Q: What does r²SCAN on HSE06 geometries give for Fe on Ga's site next to P on N's site in wurtzite GaN in P63mc (charge -1, spin 2, about Cs symmetry)?
A: The N↑ − N↓ summed over all Fe atoms is 3.42 electrons, the N↑ − N↓ summed over all Ga atoms is 0.11 electrons, the N↑ − N↓ summed over all N atoms is 0.39 electrons and the N↑ − N↓ summed over all P atoms is 0.08 electrons.

Task: estimate the r²SCAN result for an O atom (bonded to 4 Zn; 3.12 Å from the defect) at an O vacancy holding one H (charge +1; as H on metal; the missing O was bonded to 2 In and 2 Zn; nearest metals Zn at 2.0 Å, In at 2.2 Å, Zn at 2.3 Å, In at 2.4 Å and In at 2.8 Å) in indium zinc oxide (amorphous, 1 In per 5 Zn) (remark: not checked against measurements; a learned potential made the glass; without the cell's charged background, about 0.2 eV higher per unit of positive charge; with the core hole its sign may differ).
Answer: initial-state O 1s core-level binding energy shift relative to the O average in the defect-free film -0.38 eV and change in the atom's initial-state O 1s binding energy on introducing the defect 0.12 eV